{"compound": "hydrogen-passivated Si(100)-2×1 surface with one H bonded to each dimer Si atom", "system": "reaction Si-H* + Ta(NtBu)(NEt2)3 → Si-Ta(NtBu)(NEt2)2* + HNEt2 (ligand exchange on a hydrogen-ended surface), slab area 1.18 nm² per cell", "method": "r2SCAN+rVV10", "remark": "crowded by its periodic images", "out-of-plane dipole moment change per cell from the starting surface to the transition state (outward positive) [e Å]": 0.99, "Hirshfeld atomic charge q of the Si reaction center at the transition state [e]": -0.04, "Hirshfeld atomic charge q of the H reaction center at the transition state [e]": 0.00, "Hirshfeld atomic charge q of the Ta reaction center at the transition state [e]": 0.86, "Hirshfeld atomic charge q of the N reaction center at the transition state [e]": -0.16}